Computed values

rocksalt TiN (space group Fm$\bar{3}$m, No. 225), vacancy-assisted diffusion of substitutional palladium on titanium sites, path: the lowest for long-range travel | PBEsol (remark: a rival form or path lies close; it may have changed its form; not checked against measurements) | migration energy at -2% biaxial strain in the (001) plane for the most favorable orientation: 3.359 eV | migration energy at -1% strain under uniaxial stress along [100], most favorable orientation: 3.116 eV | migration energy at +1% strain under uniaxial stress along [100], most favorable orientation: 2.989 eV
bixbyite In$_{2}$O$_{3}$ (space group Ia$\bar{3}$, No. 206), iron hopping between interstitial positions, path: the lowest for long-range travel, charge +3 | r²SCAN (remark: a rival form or path lies close; the supercell may bias an open shell's anisotropy; it may have changed its form; not checked against measurements) | migration energy at -2% biaxial strain in the (001) plane for the most favorable orientation: 1.062 eV | migration energy at +2% biaxial strain in the (001) plane for the most favorable orientation: 0.745 eV